Formula	Case	Functional	Remark	Rising-edge energy at 0.25 Mb in the O K-edge absorption spectrum [eV]	Normalized first moment of the O K-edge XAS spectrum over 528–548 eV [eV]	Oxygen K-edge absorption peak energy (1st of 2 peaks) [eV]	Energy position of oxygen K-edge XANES peak 2 of 2 [eV]
amorphous phase of InGaZnO4 (3 K/ps quench)	O atom (neighbours Ga at 1.80 Å (which has 4 O), In at 2.08 Å (6 O), In at 2.31 Å (5 O)), quenched structure 1, no defects, broadening of 1 eV, energy axis shifted so the ZnO peak matches experiment	LAK with a full core hole on r2SCAN geometries	such values missed their lab check; a learned potential made the glass	531.64	538.35	533.1	537.7